DFT results

r2SCAN gives tetragonal AgAuSn₄ intermetallic (space group I-4m2) a ΔHf of 0.10 eV/atom. r2SCAN gives tetragonal Co₂CrGe (cobalt chromium germanide) (space group P4/mmm) a number of electrons in occupied 4p states per Ge atom of 3.0 and a normalized first moment of the occupied Ge 4p projected density of states about EF of -4.62 eV. r²SCAN shifted to the HSE06 gap gives rhombohedral Cm₂H₄Te (space group R-3m) an ordinary refractive index at 589 nm of 3.06 and a refractive index nc at 589 nm of 3.11. HSE06 predicts that monoclinic V₂P₂O₇ (space group C2/m) has a calculated bandgap energy of 4.29 eV. r²SCAN+rVV10 shifted to the HSE06 gap predicts that orthorhombic YBi₃O₄Cl₄ (space group Pmm2) has a threshold energy for direct absorption of 1 per micrometer of 4.23 eV, a calculated E_onset − Eg of 0.41 eV, a threshold energy for direct absorption of 10 per micrometer of 5.20 eV, a direct contribution to the absorption coefficient at 589 nm of 0.00 per μm and a photovoltaic efficiency limit of a 0.5 μm film from direct optical transitions of 0.0 %. r2SCAN predicts that hexagonal YScCTe (space group P-6m2) has an ωp of 1.99 eV, a Fermi velocity vF (rms) of 4.73 ×10⁵ m/s, a ρ·λ of 63.1 ×10⁻¹⁶ Ω m², a ħω_p,min of 1.03 eV, a maximum plasma frequency of 2.32 eV and a best-axis ρλ of 46.8 ×10⁻¹⁶ Ω m². r²SCAN+U gives trigonal HgZnCoF₆ (mercury zinc cobalt fluoride) (space group P-31c) a number of electrons in occupied 5d states per Hg atom of 9.9, an occupied Hg 5d band center relative to the valence band maximum of -4.74 eV, a number of electrons in occupied 3d states per Zn atom of 10, an occupied Zn 3d band center relative to the valence band maximum of -4.08 eV, a number of electrons in occupied 3d states per Co atom of 7.1 and an occupied Co 3d band center relative to the valence band maximum of -2.07 eV. r2SCAN gives monoclinic SrPd₃P₂ (strontium palladium phosphide) (space group C2/m) an average volume of strontium atoms by Bader partitioning of 17.5 Å³, an average volume of palladium atoms by Bader partitioning of 17.2 Å³ and an average volume of phosphorus atoms by Bader partitioning of 17.7 Å³.